Calculated properties

- ruthenium(III) bromide (RuBr3), freestanding sheet: HSEsol theoretical energy band gap 1.14 eV